Computed values

Zr2Ag3 [P4/nmm, tetragonal] by vdW-DF-cx → computed band gap 0.00 eV
HfAg5 [P4/mmm, tetragonal], -1% biaxial strain in the (001) plane by MACE-MPA-0 (machine-learned potential) (remark: without LO-TO splitting) → highest zone-center phonon 146 cm-1